SevenNet-0 (machine-learned potential) run on ordered Ta0.5Nb0.5V2 in F-43m finished: ΔEf = -0.09 eV/atom
PBE+D4 run on tolbachite (CuCl2) in C2/m finished: ΔEf = -0.57 eV/atom; vs experimental value: formation enthalpy = -220.1 kJ/mol, or -0.7604 eV/atom (298 K)
DFT (LDA) run on PbSnSi2Ge4 in Pm (remark: doubtful: it includes the strain energy of another functional's geometry) finished: ΔEf = 0.14 eV/atom
DFT-PBE run on YLaO3 in P3m1 finished: ΔEf = -3.47 eV/atom
rVV10 run on SnGeSb4Se8 in C2/m finished: ΔEf = -0.29 eV/atom
PET-OMat-S (machine-learned potential) run on CoFe7 in Im-3m finished: ΔEf = -0.02 eV/atom
DFT (LDA) run on CdGeO2Cl2 in Pmm2 finished: ΔEf = -1.29 eV/atom
DFT-PBEsol run on AlInSc3N5 in R3m (remark: doubtful: it includes the strain energy of another functional's geometry) finished: ΔEf = -1.67 eV/atom